Computed values

We ran r²SCAN on Ca7H12Cl2 [P-6, hexagonal] and found that its DOS effective mass md* of the conduction band is 5.5 m₀, its effective density of states for electrons at room temperature is 3.3e+20 per cm³, its energy difference between the first and second conduction bands is 0.08 eV, its mh is 5.2 m₀, its effective hole mass for density of states calculations is 11 m₀ and its effective density of states in the valence band at room temperature is 8.8e+20 per cm³.

When SrY2GeN4 [Cmcm, orthorhombic] is calculated with r²SCAN, the bulk modulus is 136 GPa.

When Sr2CoH5 [I4mm] is calculated with r²SCAN, the energy above hull (E_hull) is 38 meV atom⁻¹, the E_coh is 3.03 eV/atom and the crystal density is 3.88 g/cm³.

When Y4CoPd3 [Pmm2, orthorhombic] is calculated with r²SCAN, the bulk resistivity times mean free path along the axis where the product is largest is 95.7 ×10⁻¹⁶ Ω m².

When CaNiBN [P4/nmm] is calculated with r²SCAN, the average Bader charge of Ca is 1.48 e, the average Bader charge of Ni is -0.13 e, the average Bader charge of B is 0.73 e and the average Bader charge of N is -2.08 e.

When Ca2SnO4 [P42/ncm] is calculated with r²SCAN, the in-plane (ab) electron effective mass is 0.39 m₀ and the conduction-band effective mass along c is 0.56 m₀.

When Sr2FeSbO6 [P21/c] is calculated with r²SCAN+U, the heat of formation is -2.46 eV/atom.

When Pd2AuF8 [C2/m] is calculated with r²SCAN, the C46 is 0.9 GPa.